First-principles data

| formula | system | method | remark | change in adsorption energy from the clean surface (positive if weaker) [eV] |
|---|---|---|---|---|
| atomic O adsorbed on Ru(10-15) precovered with 1.8 PhEt per nm² | 1.69 nm² cell, PhEt: ethylbenzene | optB88-vdW//rev-vdW-DF2 | the same calculation in rev-vdW-DF2 missed its lab check on clean surfaces; the clean surface's cell may differ in width | -0.08 |
| C2H5 adsorbed on Ir(111) precovered with 1.9 (Cp) per nm² | 1.61 nm² cell | r²SCAN+rVV10//rev-vdW-DF2 | the same calculation in rev-vdW-DF2 missed its lab check on clean surfaces; the layer has a lower arrangement that the search missed; the clean surface's cell may differ in width | 0.00 |